Calculated properties

Li$_{14}$Fe$_2$O$_9$ (P1) by PBE+U => average volume per atom 9.5 Å³/atom